Simulation summary

Cd4Au4In3Sn in P-43m | DFT-r2SCAN (remark: doubtful) | E_mix (ref. CdAuSn and CdAuIn, both F-43m) -3.558 meV per atom
cubic Cd₄Au₄InSn₃ in P-43m, no. 215 | MS-PBEl (remark: doubtful) | E_mix (ref. CdAuSn and CdAuIn, both F-43m) 0.309 meV per atom